MgO, nearest-neighbor Vac<sub>O</sub>–Vac<sub>O</sub> pair, charge +1, spin 1/2, about D2h symmetry by hybrid DFT (HSE06) -> total spin-up minus spin-down population of the Mg atoms 0.80 electrons, total spin-up minus spin-down population of the O atoms 0.20 electrons